First-principles data

We ran r2SCANh on Zn₈Ga₁₅WO₃₂ in R-3m and found that its mean atomic volume is 10 Å3/atom.